Computed values

gas-phase reaction CH3CH2OH + cyclo[OSiH2OSiH2] → CH3CH2OSiH2OSiH2OH, second reactant: a molecular model of a siloxane ring of two Si; surface modeled: silica; ωB97X-D3(BJ); product H-O distance for the bond that was broken 2.31 Å; residual H···O Mayer bond order in the product after cleavage of that bond 0.03; length of the newly formed H–O bond in the product 0.97 Å; MBO(H–O) for the new bond in the product 0.92; length of the newly formed Si–O bond in the product 1.65 Å; MBO(Si–O) for the new bond in the product 1.11
transition state of the gas-phase reaction CoCp(CO) + B(OH)(OSiH3)2 → CoH(OB(OSiH3)2)Cp(CO), triplet path; second reactant: a molecular model of boron's hydroxyl; surface modeled: silica; ωB97X-D3(BJ); r(H–O) for the bond being broken 1.62 Å; Mayer bond order for the H-O bond being cleaved 0.12; Co···H separation in the nascent bond 1.46 Å; forming-bond Co-H Mayer BO 0.69; Co···O separation in the nascent bond 2.10 Å; forming-bond Co-O Mayer BO 0.48
saddle point for the gas-phase RuOF₄ + H₂O → Ru(OH)₂F₄ addition, S = 0 pathway; ωB97X-D3(BJ) (remark: spin-contaminated); r(H–O) for the bond being broken 1.34 Å; Mayer bond order for the H-O bond being cleaved 0.33; Ru···O separation in the nascent bond 2.00 Å; forming-bond Ru-O Mayer BO 0.81; H···O separation in the nascent bond 1.14 Å; forming-bond H-O Mayer BO 0.58
gas-phase reaction RuO4 + Si(OH)(CH3)(OSiH3)2 → RuO3(OSi(CH3)(OSiH3)2)(OH), second reactant: a molecular model of a silanol beside a methyl; surface modeled: a low-k organosilicate; ωB97X-D3(BJ) (remark: a species has a lower, rearranged form); product H-O distance for the bond that was broken 1.86 Å; residual H···O Mayer bond order in the product after cleavage of that bond 0.02; length of the newly formed Ru–O bond in the product 1.97 Å; MBO(Ru–O) for the new bond in the product 0.72; length of the newly formed H–O bond in the product 0.98 Å; MBO(H–O) for the new bond in the product 0.93
reactant complex of the gas-phase reaction CH3C(O)OH + Si(CH3)(OSiH3)3 → CH4 + Si(OSiH3)3(OC(O)(CH3)), singlet; second reactant: a molecular model of a methyl; surface modeled: a low-k organosilicate; ωB97X-D3(BJ); hydrogen–oxygen distance for the bond that the reaction cleaves 0.99 Å; hydrogen-oxygen bond order from Mayer analysis for the bond that the reaction breaks 0.94; silicon–carbon distance for the bond that the reaction cleaves 1.84 Å; silicon-carbon bond order from Mayer analysis for the bond that the reaction breaks 1.23; H–C separation for the bond created by the reaction 3.86 Å; MBO(H–C) for the bond formed during the reaction 0.00
saddle point for the gas-phase WOF₄ + H₂O → W(OH)₂F₄ addition, S = 0 pathway; ωB97X-V; r(H–O) for the bond being broken 1.24 Å; Mayer bond order for the H-O bond being cleaved 0.41; W···O separation in the nascent bond 2.06 Å; forming-bond W-O Mayer BO 0.73; H···O separation in the nascent bond 1.21 Å; forming-bond H-O Mayer BO 0.47
homogeneous gas reaction MoO₂Br₂ + H₂O → MoO(OH)₂Br₂ (addition route); ωB97X-D3(BJ); product H-O distance for the bond that was broken 4.10 Å; residual H···O Mayer bond order in the product after cleavage of that bond 0.00; length of the newly formed Mo–O bond in the product 1.85 Å; MBO(Mo–O) for the new bond in the product 1.11; length of the newly formed H–O bond in the product 0.97 Å; MBO(H–O) for the new bond in the product 0.93
the product complex of the gas-phase silylation Rh(hfac)(CO)2 + SiH4 → Rh(SiH3)(CO)2 + Hhfac, singlet; Hhfac: hexafluoroacetylacetone (enol), hfac: hexafluoroacetylacetonate; ωB97X-D3(BJ); H–O separation for the bond created by the reaction 0.99 Å; MBO(H–O) for the bond formed during the reaction 0.88